Calculations on Hf$_4$FeSi(101) (space group P4/mcc) (6.1-Å-thick slab) with PBEsol yield a work function of 3.84 eV.
Calculations on In$_2$Se$_3$S$_2$ (space group Cm) with r²SCAN+D3(BJ) yield a volume of 25.9 Å³ per atom.
Calculations on ZrRh3Zn2 (space group P-3m1) with PBEsol yield a density of states within about 0.4 eV of the Fermi level of 0.375 states/eV per atom.
Calculations on ordered W$_{1.5}$Mo$_{0.5}$Cr(101) (space group P4/mmm) (8.7-Å-thick slab) with r2SCAN yield a work function of 4.18 eV.